First-principles data

Formula, Space group, Method, Remark, Result
WMnFeGa, P-43m, LDA, doubtful: it includes the strain energy of another functional's geometry, formation energy per atom -0.11 eV per atom
Co2CrGaO6, R3, PBEsol, -, formation energy per atom -1.55 eV per atom
YTiH6, Fm-3m, r2SCAN, -, theoretical density 1.997 g/cm3; mean distance to the closest neighbouring atom 1.844 Å; cell parameter a 7.802 Å; mean distance between the hydrogen site and the 2 closest atoms 1.951 Å
ordered Al0.8Ga0.2P, I-4, PET-MAD-S 1.6 (machine-learned potential), -, bulk modulus 80 GPa